Computed values

We ran DFT (r2SCAN) on the point defect Au_Rh (site 2 of 2) in RhSi2 [C2/m, no. 12] (1-in-12 replacement) and found that its mean density of states in a window of roughly ±0.4 eV centred on EF is 0.215 states/eV per atom.